crystal, case, method, remark, result
"Si(100)-(2×1), with one H on each dimer atom", "etch step (*Si)2(*SiH)SiH + HF(g) + H2O(g) → (*Si)(*SiH)SiHF + *SiH + H2O(g) (HF breaking the Si-Si back bond, with H2O as the proton's relay), 1.18 nm² cell", ωB97M-V//r2SCAN+rVV10, not checked against measurements, "coadsorption energy of the two molecules before reaction (negative = bound) -0.74 eV; reaction energy ΔE = E(separated products) − E(separated reactants) -0.53 eV; reaction energy from the separated reactants to the adsorbed products, before desorption -0.91 eV; product desorption energy 0.37 eV"
amorphous SiO2 with 4.1 Si-CH3 per nm², "etch step (*O)2Si(CH3)2 + HF(g) + HF(g) → (*O)2SiF(CH3) + CH4(g) + HF(g) (HF replacing CH3, with a second HF as the proton's relay), at the Si that starts bonded to O at 1.64, O at 1.65, C at 1.84 and C at 1.85 Å, whose 1.85 Å bond breaks, 1.45 nm² cell", HSE06-D3(BJ)//r2SCAN+rVV10 with a ωB97M-V cluster correction, not checked against measurements; one patch of a glass that a learned potential made; one site of one small amorphous model, coadsorption energy E_coads of both reactant molecules (negative = bound) -0.82 eV